DFT results

r2SCAN+rVV10 gives RbBrO3 (space group R3m) a density ρ of 4.12 g/cm³, an E_hull (compound itself excluded from the hull) of 100 meV per atom and a cohesion energy of 2.91 eV atom⁻¹. r2SCAN+rVV10 predicts that GdBO3 (space group P21, no. 4) has a density ρ of 6.17 g/cm³, an E_hull (compound itself excluded from the hull) of 47 meV per atom and a cohesion energy of 7.14 eV atom⁻¹. In the lab, UO3 (Pm-3m) shows a density of 6.7 g/cm³ (δ, cubic). r2SCAN predicts that δ-UO3 has a density ρ of 6.69 g/cm³, an E_hull (compound itself excluded from the hull) of -71 meV per atom and a cohesion energy of 6.72 eV atom⁻¹. r2SCAN+U+rVV10 gives FeCrO4Br (space group Imm2) a density ρ of 3.55 g/cm³ and an E_hull (compound itself excluded from the hull) of 156 meV per atom. PBE predicts that W2TaBP2 (space group Amm2, no. 38) has a density ρ of 12.67 g/cm³, an E_hull (compound itself excluded from the hull) of 52 meV per atom, a cohesion energy of 6.89 eV atom⁻¹ and a D(E_F) of 0.36 per eV per atom. r2SCAN+rVV10 gives ThBaAs2 (space group Fd-3m, no. 227) a density ρ of 6.82 g/cm³ and a cohesion energy of 5.25 eV atom⁻¹. r2SCAN gives Fe4BP (space group P4/mcc, no. 124) a density ρ of 7.07 g/cm³, an E_hull (compound itself excluded from the hull) of 154 meV per atom, a cohesion energy of 4.84 eV atom⁻¹ and a D(E_F) of 0.75 per eV per atom. r2SCAN gives TlCuAuO4 (space group C2/c) a density ρ of 10.46 g/cm³, an E_hull (compound itself excluded from the hull) of -11 meV per atom and a cohesion energy of 3.56 eV atom⁻¹.